Simulation summary

At the DFT (LDA) level, ordered Sn0.25Si0.75 (space group P-4m2) (remark: without LO-TO splitting) shows a highest Γ-point phonon frequency of 460 cm^-1.
At the PBE+D3(BJ) level, AsTaCl8 (space group P2) (remark: without LO-TO splitting) shows a highest Γ-point phonon frequency of 391 cm^-1.
According to PET-MAD-S 1.6 (machine-learned potential), Ta6CN2 (space group P312) (remark: without LO-TO splitting) has a highest Γ-point phonon frequency of 647 cm^-1.
At the DFT-PBE level, ZrTi2 (space group P6/mmm) (remark: without LO-TO splitting) shows a highest Γ-point phonon frequency of 186 cm^-1.